DFT results

According to DD-RSH-CAM, neutral V_P (site 4 of 6) in trigonal In4GaAlP6 [#156] (48-atom cell) has a calculated gap between filled and empty levels of 0.000 eV.
At the PET-OMat-S+D3(BJ) (machine-learned potential) level, MgHg2Se3 [Cm] shows a shear modulus (Hill average) of 13.73 GPa, a Young's modulus (Hill average) of 37.60 GPa, a Poisson's ratio (Hill average) of 0.369, a longitudinal speed of sound in a polycrystal of 3.191 km/s, a transverse speed of sound in a polycrystal of 1.453 km/s and an elastic Debye temperature of 160.2 K.
According to r2SCAN+D3(BJ)-ATM, Sb_S (site 1 of 6) in trigonal WVS3Se [#156] (1 in 18) (remark: doubtful: it includes the strain energy of another functional's geometry) has a substitution energy of 3.01 eV.
At the PBEsol0 level, neutral V_Cd (site 1 of 3) in monoclinic Cd3Zn4O7 [#8] (28-atom cell) shows a calculated gap between filled and empty levels of 1.225 eV, a net spin moment of the cell of 2 μB and a largest spin moment on one atom of 0.656 μB.